Calculated properties

Q: What does r²SCAN give for RhIr2Sn4 (R-3m)?
A: The elastic constant (C11) is 193 GPa, the elastic constant (C12) is 128 GPa, the elastic constant (C13) is 107 GPa, the elastic constant (C33) is 227 GPa, the elastic constant (C44) is 80.6 GPa and the elastic constant (C14) is 5.8 GPa.

Task: estimate the r²SCAN result for Pt3Te2 (C2/c).
Answer: elastic constant (C11) 185 GPa, elastic constant (C12) 105 GPa, elastic constant (C13) 106 GPa, elastic constant (C22) 231 GPa, elastic constant (C23) 116 GPa and elastic constant (C33) 199 GPa

Task: estimate the r2SCAN+rVV10 result for C14H10N4O6Zn (P-1).
Answer: elastic constant (C11) 37.3 GPa, elastic constant (C12) 11.6 GPa, elastic constant (C13) 18.0 GPa, elastic constant (C22) 21.0 GPa, elastic constant (C23) 8.0 GPa and elastic constant (C33) 30.3 GPa

Task: estimate the r2SCAN+rVV10 result for InBi2 (P6/mmm).
Answer: elastic constant (C11) 62.7 GPa, elastic constant (C12) 58.5 GPa, elastic constant (C13) 25.3 GPa, elastic constant (C33) 90.8 GPa and elastic constant (C44) 9.0 GPa

Task: estimate the r²SCAN result for Ti8Zn2C3N3 (P-3m1).
Answer: elastic constant (C11) 402 GPa, elastic constant (C12) 100 GPa, elastic constant (C13) 91.2 GPa, elastic constant (C33) 311 GPa, elastic constant (C44) 105 GPa and elastic constant (C14) -0.2 GPa

Task: estimate the r²SCAN result for Pb2Al2Si2O9 (Pbcn).
Answer: elastic constant (C44) 75.0 GPa, elastic constant (C55) 64.7 GPa and elastic constant (C66) 60.7 GPa

Q: What does r2SCAN+rVV10 give for BaLaAgS3 (C2/m)?
A: The elastic constant (C46) is -3.8 GPa.

Task: estimate the r2SCAN+rVV10 result for PtPS4 (P-1).
Answer: elastic constant (C44) 11.0 GPa, elastic constant (C55) 17.4 GPa, elastic constant (C66) 13.8 GPa, elastic constant (C14) 9.7 GPa, elastic constant (C15) -10.2 GPa and elastic constant (C16) -7.2 GPa